Compound  System  Theory  Core-level Al 2p3/2 binding-energy shift (relative to the substrate's own line) [eV]
bare α-Al2O3(0001)  surface Al atom (bonded to 3 O, and to C of the adsorbate; 0.4 Å above the adsorbate-free surface's top heavy atom) beside intact adsorbed CH2, coverage 0.73 per nm²  PBEsol ΔSCF on r2SCAN+rVV10 geometries  -0.22